Calculated properties

Calculations on LiScMgPt [F-43m] with r2SCAN meta-GGA yield an average volume per atom of 17 A^3/atom.

With GGA-PBE, we obtain for ReMn₅H₃ [#157] a crystallographic density Dx of 10.29 g/cm³, a formation energy with respect to competing phases of 26 meV atom⁻¹, an energy of cohesion of 3.81 eV per atom and a total density of states (TDOS) at EF of 0.71 per eV per atom.

Calculations on YNiAs [#216] with r2SCAN meta-GGA yield a total magnetic moment per atom of 0.0 μB per atom.

With r2SCAN meta-GGA, we obtain for BaSbO₃ [#15] a total magnetic moment per atom of 0.0 μB per atom.

With HSE06 hybrid DFT, we obtain for CsAl2F6 [R-3m] a calculated band gap of 5.1 eV.

Calculations on Sr₃GeO₅ [#108] with DD-r2SCANH with spin-orbit coupling yield an offset of the lowest direct gap above the band gap computed with DD-r²SCANH of 0.00 eV.

With PBEsol+DMFT at 600 K, paramagnetic, we obtain for Mn₇O₈ [#225] (double counting: following, kelvin: 600) an energy gap from paramagnetic DMFT of 3.2 eV, a largest long-time local moment (z component, paramagnetic DMFT) of 4.8 μ_B and a largest equal-time local moment along one axis in DMFT of 4.84 μ_B.

Calculations on Mg₃O(CO₃)₂ [#189] with HSEsol yield an average volume per atom of 11 A^3/atom.

Measurements on LiBr (NaCl structure, Fm-3m) find a band gap of 7.6 eV. Calculations on wurtzite lithium bromide with r2SCAN+rVV10 yield a calculated band gap of 5.6 eV.

With r2SCAN+rVV10, we obtain for MoKrI₃ [#51] a total magnetic moment per atom of 0.0 μB per atom.

Calculations on TiSBr [P3m1] with r2SCAN+rVV10 yield an average volume per atom of 22 A^3/atom.

Calculations on Ba₂LaSb₄ [#166] with r2SCAN meta-GGA yield a total magnetic moment per atom of 0.0 μB per atom.